Simulation summary

ThOHCl (R-3m, #166) / MACE-MPA-0+D3(BJ) (machine-learned potential) / c44: 13.80 GPa / Poisson's ratio (Voigt–Reuss–Hill average): 0.277
LaIrZn (P-62m, #189) / PET-OMat-S (machine-learned potential) / K_0: 92 GPa